First-principles data

nitrided SiO2 film on the polar 4H-SiC surfaces, interstitial H (charge +1; 2.0 Å into the 4H-SiC from the interface at the Si face (0001) of 4H-SiC; nearest its centre are H at 0.0 Å, C at 1.1 Å and Si at 1.8 Å) in a stack | PBEsol on HSE06 geometries (remark: atoms' shifts narrowly missed their lab check; one small model of the interface) | defect-induced ΔE_B(C 1s) (initial state, one atom 2.8 Å from the defect center, lower of 2 distinct values there): 0.44 eV | change in C 1s binding energy on introducing the defect (initial-state model, single atom, higher in value of 2 kinds of site 2.8 Å from the defect centre): 0.67 eV | initial-state contribution to the defect-induced C 1s binding-energy shift ΔE_B, averaged over 2 atoms at a distance of 3.0 Å from the defect center: 0.40 eV | initial-state contribution to the defect-induced Si 2p binding-energy shift ΔE_B, averaged over 3 atoms at a distance of 3.2 Å from the defect center: 0.46 eV | initial-state contribution to the defect-induced C 1s binding-energy shift ΔE_B, averaged over 2 atoms at a distance of 3.2 Å from the defect center: 0.39 eV